Simulation summary

crystal	symmetry	case	method	isomer shift against Ir metal (Ir) [mm/s]	quadrupole splitting (Ir) [mm/s]
ScTiCoIr	#216	193Ir nuclear gamma resonance (NGR) spectrum	r2SCAN	2.21	0.00